Calculated properties

crystal; case; functional; calculated band gap [eV]
BN; freestanding sheet, two layers, turned 180°, N over B; rev-vdW-DF2; 4.4